Calculated properties

Calculations on hydrolytic cleavage of the cadmium–sulfur bond of the CdS model compound Cd(OH)(H₂O)₂-SH by H2O in an aqueous medium (hydrolyzed in pure water, 3 more waters included explicitly) with B3LYP-D4/C-PCM (remark: this method missed its lab check; the metal has fewer neighbors than in many solids, so may react far more easily than its film; the metal may hold too few waters; ωB97M-V's barriers on metals are below measured ones) yield a Gibbs free energy rise ΔG (25 °C, between the two barrier-defining points of ωB97M-V) of 72.2 kJ/mol.